{"formula": "a free-standing (011) film of 8 cation layers cut from polar orthorhombic (Pca21) ZrO2", "case": "polar axis c, with 1 × (O replaced by NH) on each face per 38 Å² cell, faces named by its polarization as cut", "xc": "r2SCAN+rVV10", "remark": "not checked against measurements; the film left that phase as it relaxed, and what it became depends on the search", "mean cation Bader charge QB in cation layer 7 from the positively polarised surface [e]": 2.62, "mean cation Bader charge QB in cation layer 8 from the positively polarised surface [e]": 2.59}
{"formula": "isolated slab with 8 metal-atom layers built from bulk P21/c Hf0.5Zr0.5O2 in the (011) orientation", "case": "alternating Hf and Zr planes, 1 O per surface per 38 Å² cell replaced by 2 F each", "xc": "r2SCAN+rVV10", "remark": "not checked against measurements", "mean Bader charge of the cations in cation layer 7 from the higher-vacuum-level face [e]": 2.67, "mean Bader charge of the cations in cation layer 8 from the higher-vacuum-level face [e]": 2.67}